{"formula": "La2NiO3F2", "sg": "Cccm", "case": "(010) surface, ending in half a plane of O over F", "xc": "r2SCAN+U", "calculated energy gap at the surface [eV]": 3.24}